compound, symmetry, theory, heat of formation [eV atom⁻¹]
alpha-BaCu2Se2, -, r²SCAN+D3, -1.05
tetragonal La2Pt2In, P4/mbm, r2SCAN meta-GGA, -1.16
tetragonal Nb4N3, -, r2SCAN meta-GGA, -1.14
hexagonal RbZnSb, P63/mmc, HSEsol, -0.46